First-principles data

CaNiRh (space group Imma, No. 74) by r2SCAN+rVV10 -> density of states within about 0.2 eV of the Fermi level 0.685 states/eV per atom
Cu₃Hg₂S₃Te₂ (space group R3m, No. 160) by MACE-MPA-0 (machine-learned potential) -> volume 23.9 Å³/atom
RuTa₅ (space group C2/m, No. 12), -1.5% uniaxial strain along [010] by r2SCAN (remark: without LO-TO splitting) -> highest zone-center phonon frequency 205 cm-1
Br₃ClCs₄ (space group Pm3̄m, No. 221) by PBEsol -> formation energy -1.93 eV/atom
CoH₂Ti₂ (space group I4/mmm, No. 139) by rev-vdW-DF2 -> computed band gap 0.00 eV
SiV (space group P2₁3, No. 198) by rev-vdW-DF2 -> volume 13.3 Å³/atom
CaPd₄YZn₂ (space group P6̄m2, No. 187) by r2SCAN -> formation energy -0.74 eV/atom
Co₂GeS₄ (space group I4̄2m, No. 121) by PET-OMat-S (machine-learned potential) (remark: doubtful: it relaxed to a cell whose proportions differ from the given one's by over 8%) -> shear modulus (Hill average) 16.22 GPa, Young's modulus (Hill average) 42.95 GPa, Poisson's ratio (Hill average) 0.324, longitudinal speed of sound in a polycrystal 3.953 km/s, transverse speed of sound in a polycrystal 2.018 km/s, elastic Debye temperature 252.4 K
BaCuIn (space group P6̄m2, No. 187) by HSE06 -> bulk modulus 33 GPa
Ti3AuAl2 (space group P4/mmm) by PBEsol -> volume 15.9 Å³/atom
CK₄N₄Si (space group C2/m, No. 12) by HSE06 -> bulk modulus 27 GPa
Te₄TiZr (space group P2/m, No. 10), -2% uniaxial strain along [001] by HSE06+D3(BJ) -> computed band gap 0.00 eV